Simulation summary

## bare W(110) surface versus the β-Si₃N₄(0001) surface with 6.0 OH per nm² and 6.0 NH per nm², initial uptake of tetrakis(dimethylamido)hafnium after the inhibitor acetic acid (100 Pa; a layer with a one-molecule gap in each cell wherever it stays), p_precursor = 10 Pa
transition-state theory on r2SCAN+rVV10 (no better than guessing on published processes) results
remark: this method missed its lab check on sticking probabilities; first steps on ideal surfaces, not a film's selectivity; the slab has a lower form; this approach missed its lab check on selectivity; uptake on W(110) is rough
log10(rate on W(110) / rate on hydroxylated Si₃N₄) at 150 °C: -29.3
log10(rate on W(110) / rate on hydroxylated Si₃N₄) at 250 °C: -25.8
log10(rate on W(110) / rate on hydroxylated Si₃N₄) at 350 °C: -23.2